First-principles data

crystal & case & method & remark & ⁷¹Ga C_Q [MHz] & quadrupole asymmetry parameter η \\
\hline
InGaZnO$_{4}$ with an amorphous structure & Ga atom (with a share of the trapped electrons; neighbours O at 1.90, 1.90 and 1.91 Å; nearest metal Zn at 2.49 Å; 1.42 Å from the defect) at an O vacancy (charge 0; the missing O was bonded to 2 Ga and 2 Zn; nearest metals Ga at 1.4 Å, Zn at 1.6 Å, Zn at 2.3 Å, Ga at 2.4 Å and Zn at 3.5 Å) & r²SCAN & such values missed their lab check; a learned potential made the glass & -15.6 & 0.78 \\